Calculated properties

Calculations on an Ag dopant on an Al site in alpha-aluminium oxide (spin magnetic moments of 1 and 0 μB in charge states -1 and -2, respectively) with r2SCAN (remark: such energies were too low in their lab check) yield a classical (Franck-Condon) emission energy for radiative electron capture at charge -1 of 2.63 eV, a Franck-Condon photoionization energy for electron release from charge -2 of 5.34 eV, a vertical emission energy for recombination of a valence band hole with the defect in charge state -2 of 1.81 eV and a vertical photoionization energy for hole emission from charge state -1 of 4.52 eV.
Calculations on a vacancy of C next to interstitial H in 4H-SiC in P63mc (on the hexagonal site of C, net spin 0 μB at charge +3 and 1 μB at charge +2, in a metastable form at charge +3) with r2SCAN (remark: one charge is never the lowest (negative U); such energies were too low in their lab check) yield a classical (Franck-Condon) emission energy for radiative electron capture at charge +3 of 1.46 eV and a vertical photoionization energy for hole emission from charge state +3 of 1.15 eV.
With DD-r2SCAN, we obtain for the O vacancy next to a Lu dopant on a Hf site in monoclinic hafnium dioxide in P2_1/c (3-coordinate O site, mean O–Hf bond length 2.08 Å, spin-only moments 0 μB (charge +1) and 1 μB (charge 0), charge 0 in a higher-lying local minimum) (remark: the host also self-traps holes; such values missed their lab check) a vertical emission energy for recombination of a valence band hole with the defect in charge state 0 of 3.03 eV and a vertical photoionization energy for hole emission from charge state +1 of 5.75 eV.
Calculations on the In vacancy next to a Ga dopant on an In site in bixbyite indium sesquioxide (at In sites with 6 O neighbors (average 2.19 Å) and 6 O neighbors (average 2.19 Å), spin moment 2 μB in the +1 charge state and 1 μB in the 0 charge state) with HISS (remark: the same atoms are lower as another defect; such values missed their lab check) yield a classical (Franck-Condon) emission energy for radiative electron capture at charge +1 of 0.90 eV and a Franck-Condon photoionization energy for electron release from charge 0 of 3.38 eV.
With DD-r2SCAN, we obtain for Se on a lattice site next to S on a lattice site in elemental silicon-I (spin magnetic moments of 0 and 1 μB in charge states +2 and +1, respectively) (remark: such values missed their lab check) a classical (Franck-Condon) emission energy for radiative electron capture at charge +2 of 0.42 eV, a Franck-Condon photoionization energy for electron release from charge +1 of 0.46 eV, a vertical emission energy for recombination of a valence band hole with the defect in charge state +1 of 0.68 eV and a vertical photoionization energy for hole emission from charge state +2 of 0.73 eV.